Crystal & Symmetry & Case & Functional & Reciprocal of the direction-averaged inverse hole effective mass [m_0] \\
\hline
ordered BeZn$_{0.5}$Cd$_{2.5}$S$_4$ & C2 & - & GGA-PBEsol & 0.430 \\
In$_4$GaScN$_6$ & P3 & constrained to the In$_4$GaAlN$_6$ lattice & LAK & 0.547 \\